[r2SCAN+rVV10] amorphous C₅₂Si₃₄H₁₄ (density 2.204 g/cm³) (remark: a learned potential made the glass): Young's modulus = 166 GPa, mean bond length = 1.847 angstrom, formation energy per atom (E_form) = 0.287 eV per atom, pressure P = -3.5 GPa
[r2SCAN+rVV10] amorphous 69.5In₂O₃–22ZnO–8.5GeO₂ (mol%) (remark: a learned potential made the glass): density (d) = 6.623 g cm⁻³, Young's modulus = 109 GPa, mean number of nearest neighbours around a cation = 5.36, mean bond length = 2.127 angstrom, formation energy per atom (E_form) = -1.75 eV per atom